DFT results

Calculations on Bi substituting for Mo in TiMoS2Te2 [P-6m2] (25% Bi) with DFT-LDA yield a density of states within about 0.4 eV of the Fermi level of 0.620 states/eV per atom.

With DFT (PBEsol), we obtain for a neutral vacancy on the Si sublattice in NbSiC$_2$ [R3m, rhombohedral] (supercell of 28 atoms) a density of states within about 0.4 eV of the Fermi level of 0.305 states/eV per atom.

With DFT (PBE), we obtain for As substituting for Si (site 3 of 4) in ZrPt$_3$Si$_4$ [Pm, monoclinic] (1 out of 16) a density of states within about 0.4 eV of the Fermi level of 0.487 states/eV per atom.

With DFT (r2SCAN), we obtain for Ti2CN [I41/amd] a density of states within about 0.4 eV of the Fermi level of 0.294 states/eV per atom.

Calculations on Fe substituting for Mo (next to 6 Se) in NbMoSSe$_3$ [P3m1, trigonal] (1 out of 6) with r2SCAN+rVV10 yield a density of states within about 0.4 eV of the Fermi level of 0.473 states/eV per atom, a spin polarisation near the Fermi level of 19.79 %, a net spin moment of the cell of 1.484 μB and a largest spin moment on one atom of 2.171 μB.

With PBE+D3(BJ), we obtain for V substituting for W (next to 3 S and 3 Se) in Nb2W2S5Se3 [P3m1] (12.5% V) a density of states within about 0.4 eV of the Fermi level of 0.441 states/eV per atom.

With PW91, we obtain for Ti2TaVSi4 [Pmm2] a density of states within about 0.4 eV of the Fermi level of 0.583 states/eV per atom.

Calculations on a substitutional Cl impurity at the S site (Cl_S) (site 1 of 4) in molybdenum rhenium sulfide Mo3ReS8 [#25] (6.25% Cl-doped) with GFN1-xTB (tight binding) yield a density of states within about 0.4 eV of the Fermi level of 0.268 states/eV per atom.

Calculations on Sc substituting for Hf in HfTi3Si4 [Pm] (1 in 4) with DFT (PBEsol) yield a density of states within about 0.4 eV of the Fermi level of 0.398 states/eV per atom.

Calculations on a neutral V-on-Hf antisite in C15 HfV2 [Fd-3m] (24-atom cell) with rSCAN yield a density of states within about 0.4 eV of the Fermi level of 1.998 states/eV per atom.

Calculations on ordered ZrAs$_{1.25}$P$_{0.75}$ [Pm, monoclinic] with DFT-LDA yield a density of states within about 0.4 eV of the Fermi level of 0.187 states/eV per atom.

Calculations on Cl substituting for O (next to 4 Be) in Be$_3$CuO$_4$ [Amm2, orthorhombic] (1 out of 16) with DFT (PBEsol) (remark: doubtful) yield a density of states within about 0.4 eV of the Fermi level of 0.334 states/eV per atom.

With DFT (PBEsol), we obtain for Al substituting for Si (next to 2 Ge, 1 Ir and 5 Ni) in IrNi$_3$GeSi$_3$ [Pm, monoclinic] (1 out of 12) a density of states within about 0.4 eV of the Fermi level of 0.290 states/eV per atom.

Calculations on a neutral Ge vacancy (site 7 of 9) in SnGe9 [R3m] (30-atom cell) with DFT (PBE) yield a density of states within about 0.4 eV of the Fermi level of 0.233 states/eV per atom.

With DFT (PBEsol), we obtain for a neutral vacancy on the Si sublattice (site 2 of 4) in TiTaSi$_4$ [Amm2, orthorhombic] (supercell of 30 atoms) a density of states within about 0.4 eV of the Fermi level of 0.324 states/eV per atom.

Calculations on ordered Sn$_{0.5}$Ge$_{0.5}$ [P$\bar{3}$m1, trigonal] with DFT (PBE) yield a density of states within about 0.4 eV of the Fermi level of 0.197 states/eV per atom.

Calculations on a neutral Au-on-Li antisite defect in Li$_2$AuCd [Fm$\bar{3}$m, cubic] (supercell of 32 atoms) with DFT (PBEsol) yield a density of states within about 0.4 eV of the Fermi level of 0.276 states/eV per atom.

Calculations on a neutral vacancy on the Se sublattice in NbWSe$_2$Te$_2$ [P$\bar{6}$m2, hexagonal] (supercell of 24 atoms) with DFT-LDA (remark: doubtful: the average over energy may be far from the value at the Fermi level itself, and can even change the other way) yield a density of states within about 0.4 eV of the Fermi level of 0.650 states/eV per atom.

With rev-vdW-DF2, we obtain for Zr3WTiC5 [R3m] a density of states within about 0.4 eV of the Fermi level of 0.249 states/eV per atom.

Calculations on ordered NiGe$_{0.25}$Si$_{0.75}$ [R3, rhombohedral] with DFT (r2SCAN) yield a density of states within about 0.4 eV of the Fermi level of 0.352 states/eV per atom.

With DFT (r2SCAN), we obtain for MoSn3S8 [R-3m] a density of states within about 0.4 eV of the Fermi level of 0.450 states/eV per atom.

Calculations on InMnH$_3$ [R3m, rhombohedral] with DFT (PBE) yield a density of states within about 0.4 eV of the Fermi level of 0.300 states/eV per atom, a spin polarisation near the Fermi level of -8.01 % and a largest spin moment on one atom of 1.103 μB.

Calculations on AuAg12In3 [Pmmm] with DFT-LDA yield a density of states within about 0.4 eV of the Fermi level of 0.299 states/eV per atom.

With DFT-LDA, we obtain for In substituting for Si (site 2 of 4) in ordered Zr$_{0.75}$Ti$_{0.25}$Si [Pm, monoclinic] (1 out of 16) a density of states within about 0.4 eV of the Fermi level of 0.381 states/eV per atom.